Computed values

At the harmonic transition-state theory on r2SCAN+rVV10//rev-vdW-DF2 level, the reaction MoH2Cp2* → MoH2(cyclo[CCHCHCHCH])(Cp)* + H* on Mo(321) precovered with 6.6 CO per nm² (1.67 nm² cell) (remark: the same calculation in rev-vdW-DF2 missed its lab check on clean surfaces' barriers; the barrier may be too low, as DFT didn't follow the whole path; DFT didn't follow the whole path; may be too fast, as any rise to the separated fragments isn't counted) shows a log10 of the reactive uptake coefficient at 300 °C, excluding site blocking by the layer of 0.0.

At the harmonic transition-state theory on RPBE//rev-vdW-DF2 level, the surface reaction CH₃CH₂OH_ads → CH₃CHOH_ads + H_ads on Ru(0001) with 2.9 × 10¹⁴ cm⁻² of preadsorbed PF₃ (1.02 nm² cell) (remark: any barrier to entering the layer is left out) shows a log10 of the reactive uptake coefficient at 300 °C, excluding site blocking by the layer of -10.7.